Calculated properties

PBE gives orthorhombic NH₃BH₃ an enthalpy of formation of -0.28 eV per atom.
HSE06 gives CsNaSi2 [C2/c] a theoretical energy gap of 1.55 eV.
HSE06 predicts that Si2O3Br2 [P-4] has a theoretical energy gap of 6.28 eV.
r²SCAN gives CrB-type SrGe [Cmcm] an enthalpy of formation of -0.73 eV per atom.
r²SCAN predicts that hexagonal NiTiGe [P6₃/mmc, hexagonal] has a cell volume per atom of 13.6 Å3/atom.
r²SCAN+rVV10 gives Lu2CdSe4 [Fd-3m] a net spin moment of 0.00 μ_B/atom.
r²SCAN predicts that monoclinic SnAu₅K₄ [C2/m, monoclinic] has a theoretical energy gap of 0.00 eV.
r²SCAN predicts that Nb2FeCoB2 [Pmc21] (no spin) has a cell volume per atom of 10.9 Å3/atom.
r²SCAN gives tetragonal FeCu₂K₃O₄ [P4₂/n, tetragonal] a net spin moment of 0.00 μ_B/atom.
r²SCAN, calibrated gives orthorhombic LiFeC₂N₄ [Pnnm, orthorhombic] (element: Fe) a ⁵⁷Fe Mössbauer isomer shift δ of 0.51 mm/s.
r²SCAN gives tetragonal Hg₈PdMn [I4/mmm, tetragonal] an enthalpy of formation of -0.06 eV per atom.
PBE gives Gd2ZnMnO6 [P21/c] a cell volume per atom of 11.5 Å3/atom.